DFT results

WMo2 (#69), under biaxial strain of +0.75% in the (001) plane by EAM (force field) (remark: without LO-TO splitting) => highest zone-center phonon frequency 255 cm⁻¹
Ba2SrCaTi4O12 (I4/mmm), -3% biaxial strain in the (110) plane, other dimensions held by DFT-PBEsol => mean in-plane stress, positive in tension -15.21 GPa
Hf4N3 (#139) by r2SCAN+D3(BJ) => volume 13.1 Å³ per atom
Li2NbOsO6 (R3), +2.4% biaxial strain in the (0001) plane, other dimensions held by DFT (LDA) => mean distance to the nearest neighbour 1.962 Å, shortest distance from Li to its first shell of neighbours 2.087 Å, longest distance from Li to its first shell of neighbours 2.108 Å